DFT results

HfSi (hafnium monosilicide) [Cmcm, #63]
functional: MS-B86bl
electronic density of states near the Fermi level (within about 0.2 eV): 0.246 states/eV per atom

Zr2TaSiC4 [P3m1, #156]
functional: HSE06
electronic density of states near the Fermi level (within about 0.2 eV): 0.370 states/eV per atom
isotropic shear modulus μ (Hill approximation): 58.79 GPa
VRH Young's modulus: 158.4 GPa
single-crystal elastic constant C11: 268.4 GPa
single-crystal elastic constant C12: 118.0 GPa
single-crystal elastic constant C13: 119.5 GPa

MgV2Rh3 [P4/mmm, #123]
functional: GGA-PBEsol
electronic density of states near the Fermi level (within about 0.2 eV): 1.120 states/eV per atom
isotropic shear modulus μ (Hill approximation): 77.88 GPa
VRH Young's modulus: 204.3 GPa
single-crystal elastic constant C11: 290.4 GPa
single-crystal elastic constant C12: 112.3 GPa
single-crystal elastic constant C13: 145.9 GPa

Pd2CuSn [I4/mmm], -1.5% biaxial strain in the (010) plane
functional: LDA
electronic density of states near the Fermi level (within about 0.2 eV): 0.411 states/eV per atom
average v_F: 7.522 10⁵ m/s

LaAuSb [P3m1, #156]
functional: HSE06
electronic density of states near the Fermi level (within about 0.2 eV): 0.459 states/eV per atom
average v_F: 5.053 10⁵ m/s
isotropic shear modulus μ (Hill approximation): 43.01 GPa
VRH Young's modulus: 108.2 GPa
single-crystal elastic constant C11: 163.1 GPa
single-crystal elastic constant C12: 63.98 GPa

Ti2IrSi2 [P4/mbm, #127]
functional: GGA-PBEsol
electronic density of states near the Fermi level (within about 0.2 eV): 0.519 states/eV per atom
isotropic shear modulus μ (Hill approximation): 125.0 GPa
VRH Young's modulus: 308.9 GPa
single-crystal elastic constant C11: 393.1 GPa
single-crystal elastic constant C12: 152.5 GPa
single-crystal elastic constant C13: 108.9 GPa

Sc2ZrIn [P4/mmm, #123]
functional: HSE06
electronic density of states near the Fermi level (within about 0.2 eV): 0.677 states/eV per atom
average v_F: 3.952 10⁵ m/s

MnFe2Co [R-3m]
functional: GGA-PBEsol
remark: doubtful
electronic density of states near the Fermi level (within about 0.2 eV): 1.353 states/eV per atom
average v_F: 2.949 10⁵ m/s
DOS spin polarization near E_F: -9.71 %
isotropic shear modulus μ (Hill approximation): 140.2 GPa
VRH Young's modulus: 348.0 GPa
single-crystal elastic constant C11: 451.5 GPa

PtSi4C4Sn [P3m1, #156], +1% biaxial strain in the (11-20) plane
functional: GGA-PBEsol
electronic density of states near the Fermi level (within about 0.2 eV): 0.155 states/eV per atom
strain energy E_s: 3.017 meV atom⁻¹
half-trace of the in-plane stress tensor (compression negative): 3.943 GPa

MnAlSi [I4/mmm, #139]
functional: MGGAC
electronic density of states near the Fermi level (within about 0.2 eV): 0.534 states/eV per atom

IrPt [R-3m, #166]
functional: vdW-DF3-opt1
electronic density of states near the Fermi level (within about 0.2 eV): 1.273 states/eV per atom
average v_F: 4.554 10⁵ m/s

Hf2Au2CuZnAl2 [P-4m2]
functional: HSE12
electronic density of states near the Fermi level (within about 0.2 eV): 0.277 states/eV per atom